First-principles data

At the transition-state theory on r2SCAN+rVV10 level, bis(ethylcyclopentadienyl)ruthenium adsorbed on a full inhibitor layer of butyl(dimethylamino)dimethylsilane (bound by SiMe2(nBu)(NMe2) + H* → SiC6H15* + C2H7N; 2.1 per nm²), less one molecule per cell, on a-SiO2 with an OH site density of 4.1 sites/nm² (1.45 nm² cell) (remark: not checked against measurements; one patch of a glass that a learned potential made; the slab has a lower form; with estimated vibrations) shows a molecular desorption activation energy from the local Arrhenius slope at 250 °C of 1.01 eV, a log10 of the attempt frequency for molecular desorption in s⁻¹ at 250 °C of 18.2, a log10[k_des,mol (s⁻¹)] at 150 °C of 6.2, a log10[k_des,mol (s⁻¹)] at 250 °C of 8.5 and a log10[k_des,mol (s⁻¹)] at 350 °C of 10.1.
At the transition-state theory on optB88-vdW//r2SCAN+rVV10 level, H2 adsorbed on amorphous Si3N4 with 4.3 NH2 and 4.3 NH per nm², carrying the product of Mo(CO)6 → Mo(CO)5* + CO (1.16 nm² cell) (remark: not checked against measurements; one patch of a glass that a learned potential made; the slab has a lower form) shows a molecular desorption activation energy from the local Arrhenius slope at 250 °C of 0.04 eV, a log10[k_des,mol (s⁻¹)] at 150 °C of 12.3, a log10[k_des,mol (s⁻¹)] at 250 °C of 12.4, a log10[k_des,mol (s⁻¹)] at 350 °C of 12.5 and a log10[k_des,mol (s⁻¹)] at 450 °C of 12.5.
At the transition-state theory on r2SCAN+rVV10 level, MoF6 adsorbed on a full inhibitor layer of (dimethylamino)trimethylsilane (bound by SiMe3(NMe2) + H* → SiC3H9* + C2H7N; 2.7 per nm²), less one molecule per cell, on a-Al2O3 with an OH site density of 7.2 sites/nm² (1.11 nm² cell) (remark: not checked against measurements; one patch of a glass that a learned potential made; the slab has a lower form; with estimated vibrations) shows a molecular desorption activation energy from the local Arrhenius slope at 400 °C of 1.00 eV, a log10 of the attempt frequency for molecular desorption in s⁻¹ at 400 °C of 17.8, a log10[k_des,mol (s⁻¹)] at 250 °C of 8.2, a log10[k_des,mol (s⁻¹)] at 400 °C of 10.3 and a log10[k_des,mol (s⁻¹)] at 550 °C of 11.7.
At the transition-state theory on r2SCAN+rVV10 level, methoxo(methyl)bis(methylcyclopentadienyl)hafnium adsorbed on a full inhibitor layer of (dimethylamino)trimethylsilane (bound by SiMe3(NMe2) → SiC5H14N* + ½ H2; 1.9 per nm²), less one molecule per cell, on clean Ru(0001) (1.57 nm² cell) (remark: not checked against measurements; with estimated vibrations) shows a molecular desorption activation energy from the local Arrhenius slope at 250 °C of 1.55 eV, a log10 of the attempt frequency for molecular desorption in s⁻¹ at 250 °C of 21.4, a log10[k_des,mol (s⁻¹)] at 150 °C of 2.9, a log10[k_des,mol (s⁻¹)] at 250 °C of 6.5 and a log10[k_des,mol (s⁻¹)] at 350 °C of 8.8.
At the transition-state theory on rev-vdW-DF2//r2SCAN+rVV10 level, dichlorobis(cyclopentadienyl)hafnium adsorbed on a full inhibitor layer of bis(dimethylamino)dimethylsilane (bound by SiMe2(NMe2)2 + H* → SiC4H12N* + C2H7N; 1.7 per nm²), less one molecule per cell, on amorphous HfO2 with 6.7 OH per nm² (1.19 nm² cell) (remark: not checked against measurements; one patch of a glass that a learned potential made; with estimated vibrations) shows a molecular desorption activation energy from the local Arrhenius slope at 250 °C of 1.06 eV, a log10[k_des,mol (s⁻¹)] at 150 °C of 4.9, a log10[k_des,mol (s⁻¹)] at 250 °C of 7.4 and a log10[k_des,mol (s⁻¹)] at 350 °C of 9.0.
At the transition-state theory on optB88-vdW//r2SCAN+rVV10 level, bis(acetylacetonato)dioxomolybdenum adsorbed on a full inhibitor layer of acetic acid (bound by AcOH → C2H3O* + O* + ½ H2; 3.9 per nm²) on clean Mo(110) (1.54 nm² cell) (remark: not checked against measurements; with estimated vibrations) shows a molecular desorption activation energy from the local Arrhenius slope at 250 °C of 2.85 eV, a log10[k_des,mol (s⁻¹)] at 150 °C of -11.8, a log10[k_des,mol (s⁻¹)] at 250 °C of -5.3 and a log10[k_des,mol (s⁻¹)] at 350 °C of -0.9.
According to transition-state theory on rev-vdW-DF2//r2SCAN+rVV10, MoF6 adsorbed on a full inhibitor layer of acetic acid (bound by AcOH → C2H3O2* + ½ H2; 7.4 per nm²), less one molecule per cell, on bare W(110) (1.48 nm² cell) (remark: not checked against measurements; each molecule is taken to wait as the bound ion; the adsorbed precursor is ionized, so this holds only at about one per cell; with estimated vibrations) has a molecular desorption activation energy from the local Arrhenius slope at 400 °C of 1.44 eV, a log10[k_des,mol (s⁻¹)] at 250 °C of 1.4, a log10[k_des,mol (s⁻¹)] at 400 °C of 4.6 and a log10[k_des,mol (s⁻¹)] at 550 °C of 6.5.